First-principles data

LuScPd (Pnma) by DFT-r2SCAN -> ΔHf -0.67 eV atom⁻¹
Mg2NBr (Pna21), Cu on Mg's site by r2SCAN, against HSE06's band edges -> donor ionization energy 2.58 eV, acceptor ionisation energy (EA − EV) 1.93 eV, depth of the deepest copper defect level 1.24 eV